DFT results

According to PET-OMAD-S (machine-learned potential), In3Al2P4As (space group C2) has a lowest Γ-point phonon frequency excluding acoustic modes (imaginary reported as negative) of 73.79 cm⁻¹.